Simulation summary

compound	symmetry	system	functional	remark	total magnetization of the cell [μB]	maximum site-projected spin moment [μB]
Mg3S2Se	P-3m1	As substituting for Se, 1 in 4	RPBE	doubtful: the moment doesn't fit the electron count, so bands are partly filled on this k-mesh	0.558	0.136
trigonal As₅Ga₆P	P3m1, #156	neutral As vacancy (site 3 of 5), supercell size: 36 atoms	r2SCAN+D3(BJ)	doubtful	0.500	0.052
rhombohedral nickel oxide	R-3m, #166	Sb substitutional on Ni, sublattice concentration 1/14	TPSS	doubtful: the moment doesn't fit the electron count, so bands are partly filled on this k-mesh	1.535	1.404
tetragonal MnO₄Sr₂	I4/mmm, #139	Fe substitutional on Mn, sublattice concentration 1/4	DFT-LDA	doubtful: the moment doesn't fit the electron count, so bands are partly filled on this k-mesh	0.778	2.143
rhombohedral ordered In₀.₅Ga₀.₅Se	R3m, #160	Pb substitutional on Ga, (0001) biaxial strain ε∥ = +2% (ordered-cell indexing), 14.3% Pb	optB86b-vdW	doubtful	0.479	0.059
rhombohedral sodium yttrium fluoride	R-3m, #166	O substitutional on F (10-fold site), doped with 6.25% oxygen	GGA-PBE	-	0.999	0.653
trigonal Cd₈SSe₄Te₃	P3m1, #156	Au substitutional on Cd (site 7 of 8), doped with 12.5% gold	TASK	doubtful	0.017	0.005
wurtzite boron phosphide	-	neutral B-on-P antisite defect, supercell size: 36 atoms	PBE+D3	-	0.000	0.000